* amorphous SiO2 surface with an OH density of 4.1 nm⁻², reaction [C4H9O3P]H* + Ru(EtCp)(dmpd) → [C4H9O3P]Ru(EtCp)* + Hdmpd (Ru(EtCp)(dmpd) = (2,4-dimethylpentadienyl)(ethylcyclopentadienyl)ruthenium) at a full inhibitor layer of butylphosphonic acid (bound by BuPO3H2 + OH* → PC4H10O3* + H2O; 3.4 per nm²), less one molecule per cell,, 1.45 nm² cell: rev-vdW-DF2//r2SCAN+rVV10 (remark: not checked against measurements; from a constrained structure, not a true saddle; one patch of a glass that a learned potential made; the slab has a lower form) transition-state energy referenced to the reactants at infinite separation 0.16 eV, activation barrier from the adsorbed state 1.04 eV